Calculated properties

Formula; System; Functional; Remark; Result
initially unpassivated GaAs(110) with chlorine adsorbed to an areal density of 3.0 atoms/nm²; reaction HCl(g) → Cl(surface) + 1/2 H2(g), A = 1.35 nm² per surface cell; rev-vdW-DF2//r²SCAN+rVV10; "r2SCAN+rVV10 missed its lab check on metals; a rebuilt layer, which a real surface needn't reach"; integral reaction energy at this coverage, averaged from zero coverage -1.00 eV
H-covered rutile SnO2(110) at 4.7 H/nm², starting from the bare surface; reaction H(g) → H(surface), A = 1.29 nm² per surface cell; rev-vdW-DF2//r²SCAN+rVV10; "not checked against measurements; a rebuilt layer, which a real surface needn't reach; electrons probably enter the slab's conduction band, so it's sensitive to the cell and method; sensitive to the slab's thickness"; integral reaction energy at this coverage, averaged from zero coverage -3.33 eV
clean C(100)-(2×1) surface of diamond, with symmetric dimers, after uptake of 7.9 Cl atoms/nm²; reaction Cl(g) → Cl(surface), A = 1.01 nm² per surface cell; rev-vdW-DF2//r²SCAN+rVV10; "r2SCAN+rVV10 missed its lab check on metals; r2SCAN+rVV10's magnetism here may be an artefact"; integral reaction energy at this coverage, averaged from zero coverage -3.44 eV
reconstructed hydroxylated tetragonal SrTiO3(001), SrO-terminated, with OH bridging two Sr and lattice OH, after replacing 5.0 OH per nm² by Br; reaction OH(surface) + 1/2 Br2(g) → Br(surface) + 1/2 O2(g) + 1/2 H2(g), A = 1.21 nm² per surface cell; HSE06//r²SCAN+rVV10; "not checked against measurements; a rebuilt layer, which a real surface needn't reach"; integral reaction energy at this coverage, averaged from zero coverage 1.21 eV
Ge(100) slab with Cl surface coverage of 7.8 atoms per square nanometre, built from the bare p(2×2) surface with buckled dimers; reaction 1/2 Cl2(g) → Cl(surface), A = 1.28 nm² per surface cell; HSE06//r²SCAN+rVV10; "r2SCAN+rVV10 missed its lab check on metals; a rebuilt layer, which a real surface needn't reach"; "integral reaction energy at this coverage, averaged from zero coverage -1.77 eV; mean energy of reaction for raising the coverage from 6.2 per nm² to this value -0.63 eV"
initially unpassivated GaN(10-10) with chlorine adsorbed to an areal density of 8.1 atoms/nm²; reaction 1/2 Cl2(g) → Cl(surface), A = 0.99 nm² per surface cell; RPBE//r²SCAN+rVV10; "not checked against measurements; a rebuilt layer, which a real surface needn't reach"; "integral reaction energy at this coverage, averaged from zero coverage -1.20 eV; mean energy of reaction for raising the coverage from 6.1 per nm² to this value -1.24 eV"
initially bare α-quartz SiO2(0001), closed by siloxane bridges, after replacing 1.4 O per nm² by S; reaction O(surface) + H2S(g) → S(surface) + H2O(g), A = 1.44 nm² per surface cell; HSE06//r²SCAN+rVV10; not checked against measurements; "integral reaction energy at this coverage, averaged from zero coverage 1.66 eV; mean energy of reaction for raising the coverage from 0.7 per nm² to this value 1.65 eV"
S/Ru(10-10) with 13.1 S atoms nm⁻² adsorbed on the originally clean surface; reaction 1/2 S2(g) → S(surface), A = 0.92 nm² per surface cell; rev-vdW-DF2//r²SCAN+rVV10; "r2SCAN+rVV10 missed its lab check; a rebuilt layer, which a real surface needn't reach; r2SCAN+rVV10's magnetism here may be an artefact"; "integral reaction energy at this coverage, averaged from zero coverage -2.39 eV; mean energy of reaction for raising the coverage from 8.7 per nm² to this value -0.55 eV"
β-Si3N4(10-10) after N → 3 Br substitution at 0.8 sites/nm² on the clean surface; reaction N(surface) + 3 HBr(g) → 3 Br(surface) + NH3(g), A = 1.32 nm² per surface cell; rev-vdW-DF2//r²SCAN+rVV10; "not checked against measurements; a rebuilt layer, which a real surface needn't reach"; integral reaction energy at this coverage, averaged from zero coverage -7.05 eV
Si(111)(2×2) + 15.6 F/nm², adsorbed on the bare adatom–rest-atom surface; reaction 1/2 F2(g) → F(surface), A = 1.53 nm² per surface cell; RPBE//r²SCAN+rVV10; "r2SCAN+rVV10 missed its lab check on metals; a rebuilt layer, which a real surface needn't reach"; "integral reaction energy at this coverage, averaged from zero coverage -3.99 eV; mean energy of reaction for raising the coverage from 11.7 per nm² to this value -3.37 eV"
fluorinated monoclinic HfO2(001) with a bridging F coverage of 7.6 per nm², in which 1.9 O per nm² have been replaced by 2 F each; reaction O(surface) + F2(g) → 2 F(surface) + 1/2 O2(g), A = 1.05 nm² per surface cell; HSE06//r²SCAN+rVV10; "not checked against measurements; a rebuilt layer, which a real surface needn't reach; the starting surface has a lower form"; integral reaction energy at this coverage, averaged from zero coverage -4.88 eV
initially clean anatase TiO2(001) after substitution of 10.9 O atoms per nm², each by 2 F; reaction O(surface) + F2(g) → 2 F(surface) + 1/2 O2(g), A = 1.28 nm² per surface cell; r²SCAN+rVV10; "not checked against measurements; a rebuilt layer, which a real surface needn't reach; the starting surface has a lower form"; integral reaction energy at this coverage, averaged from zero coverage -4.68 eV
4H-SiC(000-1) surface with every top-layer C capped by one H, after 9.2 H per nm² are exchanged for Cl; reaction H(surface) + 1/2 Cl2(g) → Cl(surface) + 1/2 H2(g), A = 0.98 nm² per surface cell; RPBE//r²SCAN+rVV10; "r2SCAN+rVV10 missed its lab check on metals; a rebuilt layer, which a real surface needn't reach; on the hexagonally stacked one of this polytype's two terraces"; integral reaction energy at this coverage, averaged from zero coverage 0.41 eV
Cl/Au(100) with 17.8 Cl atoms nm⁻² adsorbed on the originally clean surface; reaction Cl(g) → Cl(surface), A = 1.34 nm² per surface cell; r²SCAN+rVV10; "this method missed its lab check; a lower structure may exist; a rebuilt layer, which a real surface needn't reach"; integral reaction energy at this coverage, averaged from zero coverage -2.13 eV
initially unpassivated InP(110) with oxygen adsorbed to an areal density of 24.5 atoms/nm²; reaction O(g) → O(surface), A = 1.47 nm² per surface cell; RPBE//r²SCAN+rVV10; "r2SCAN+rVV10 missed its lab check on metals; a rebuilt layer, which a real surface needn't reach"; integral reaction energy at this coverage, averaged from zero coverage -5.38 eV
Si0.5Ge0.5(100) with the buckled-dimer p(2×2) reconstruction, originally bare, with an adsorbed H density of 9.8 atoms nm⁻²; reaction H(g) → H(surface), A = 1.23 nm² per surface cell; RPBE//r²SCAN+rVV10; "r2SCAN+rVV10 missed its lab check on metals; a rebuilt layer, which a real surface needn't reach; one random arrangement of the alloy"; integral reaction energy at this coverage, averaged from zero coverage -2.66 eV
initially bare MgO(100) with 8.5 O per 100 Å² replaced by S; reaction O(surface) + H2S(g) → S(surface) + H2O(g), A = 1.41 nm² per surface cell; RPBE//r²SCAN+rVV10; "not checked against measurements; a rebuilt layer, which a real surface needn't reach"; "integral reaction energy at this coverage, averaged from zero coverage 0.65 eV; mean energy of reaction for raising the coverage from 5.7 per nm² to this value 0.69 eV"
S/Rh(111) with 4.0 S atoms nm⁻² adsorbed on the originally clean surface; reaction H2S(g) → S(surface) + H2(g), A = 0.75 nm² per surface cell; RPBE//r²SCAN+rVV10; "r2SCAN+rVV10 missed its lab check; r2SCAN+rVV10's magnetism here may be an artefact"; integral reaction energy at this coverage, averaged from zero coverage -1.75 eV
fluorinated monoclinic ZrO2(001) with a bridging F coverage of 7.5 per nm², in which 3.7 O per nm² have been replaced by 2 F each; reaction O(surface) + 2 HF(g) → 2 F(surface) + H2O(g), A = 1.07 nm² per surface cell; RPBE//r²SCAN+rVV10; not checked against measurements; "integral reaction energy at this coverage, averaged from zero coverage -1.18 eV; mean energy of reaction for raising the coverage from 2.8 per nm² to this value -1.14 eV"
amorphous Si2N2O with 1.7 NH2, 3.4 OH and 3.4 NH per nm², after adsorbing 6.8 HCl per nm²; reaction HCl(g) → HCl(surface, split or whole), 1.18 nm² cell; r²SCAN+rVV10; "not checked against measurements; a rebuilt layer, which a real surface needn't reach; its edge-sharing tetrahedra may be unusually reactive; one patch of a glass that a learned potential made; the starting surface has a lower form"; "integral reaction energy at this coverage, averaged from zero coverage -1.13 eV; mean energy of reaction for raising the coverage from 5.1 per nm² to this value -0.80 eV"
VN(100) from a bare start, with 6.0 N per nm² substituted, each by 3 Cl; reaction N(surface) + 3/2 Cl2(g) → 3 Cl(surface) + 1/2 N2(g), A = 0.67 nm² per surface cell; RPBE//r²SCAN+rVV10; "not checked against measurements; a rebuilt layer, which a real surface needn't reach; its electronic state is in doubt"; integral reaction energy at this coverage, averaged from zero coverage -2.60 eV
surface obtained from bare a-Al2O3 by exchanging 0.9 O per nm² for 2 Br apiece; reaction O(surface) + 2 HBr(g) → 2 Br(surface) + H2O(g), A = 1.11 nm² per surface cell; HSE06//r²SCAN+rVV10; "not checked against measurements; a rebuilt layer, which a real surface needn't reach; one patch of a glass that a learned potential made"; integral reaction energy at this coverage, averaged from zero coverage -1.88 eV
S/Al(100) with 9.4 S atoms nm⁻² adsorbed on the originally clean surface; reaction S(g) → S(surface), A = 1.27 nm² per surface cell; r²SCAN+rVV10; "this method missed its lab check; a rebuilt layer, which a real surface needn't reach"; integral reaction energy at this coverage, averaged from zero coverage -5.05 eV
F/Nb(110) with 9.8 F atoms nm⁻² adsorbed on the originally clean surface; reaction 1/2 F2(g) → F(surface), A = 0.92 nm² per surface cell; RPBE//r²SCAN+rVV10; r2SCAN+rVV10 missed its lab check; "integral reaction energy at this coverage, averaged from zero coverage -4.37 eV; mean energy of reaction for raising the coverage from 6.5 per nm² to this value -4.30 eV"